Computed values

copper silver indium sulfide CuAgIn2S4 (#40) by DFT-PBE (remark: doubtful: it includes the strain energy of another functional's geometry) -> ΔEf -0.41 eV/atom
NaLiSi4N6 (Cm) by DFT-PBEsol -> ΔEf -1.22 eV/atom
Hf-Zr-Sn compound Hf3Zr2Sn (#25) by DFT-PBEsol -> ΔEf -0.16 eV/atom
rucklidgeite (PbBi2Te4) (R-3m) by PET-OMat-S (machine-learned potential) (remark: doubtful: it includes the strain energy of another functional's geometry) -> ΔEf -0.27 eV/atom [measured: formation enthalpy = -150 kJ/mol]
DyLaRu6B3C (#187) by MACE-MPA-0 (machine-learned potential) -> ΔEf -0.36 eV/atom
Sc3InGa2N6 (C2/m) by DFT-PBE (remark: doubtful: it includes the strain energy of another functional's geometry) -> ΔEf -0.85 eV/atom
Ti-W-Rh compound TiWRh2 (#123) by DFT-PBE -> ΔEf -0.40 eV/atom
ordered CdSnAs0.5P1.5 (#5) by DFT (LDA) -> ΔEf -0.06 eV/atom
yttrium scandium nitride YScN2 (#123) by DFT-PBE -> ΔEf -1.74 eV/atom
ReWMo2P4I4 (#6) by MACE-MPA-0 (machine-learned potential) (remark: doubtful: it includes the strain energy of another functional's geometry) -> ΔEf 0.05 eV/atom
osmium ruthenium iron carbide OsRuFe6C8 (#146) by DFT (LDA) -> ΔEf 0.47 eV/atom
niobium nickel silicide NbNiSi (#216) by MACE-MPA-0 (machine-learned potential) -> ΔEf -0.41 eV/atom